First-principles data

According to r2SCAN+U+rVV10, the (031) surface of RhBr3 [Pnma] has a surface energy of 0.15 J/m^2. According to r2SCAN, the (103) surface plane of PaRhAl5 [P4/mmm] has a surface energy of 1.71 J/m^2.